Bi3O2S3 [I4/mmm, no. 139], conduction electrons by r²SCAN + spin-orbit coupling (remark: The undoped crystal's own electrons and holes change the coefficient by 10 μV/K or more up to 10¹⁹ per cm³ at 300 K, up to 10¹⁹ at 600 K and up to 10²⁰ at 900 K, and the second set's often at heavier doping and lower temperature too. Those values hang on the gap, and on giving electrons and holes the same relaxation time. r2SCAN usually makes a gap too narrow. HSE06 gives these bands a gap of 0.36 eV) => Seebeck coefficient at 600 K and a carrier concentration of 1e+18 cm⁻³ -105 uV/K, Seebeck coefficient at 600 K and a carrier concentration of 1e+19 cm⁻³ -115 uV/K, Seebeck coefficient at 600 K and a carrier concentration of 1e+20 cm⁻³ -105 uV/K
Ca4Al6O12S [I-43m] by r2SCAN (remark: signs depend on the cell's orientation) => piezoelectric constant e14 0.47 C m⁻²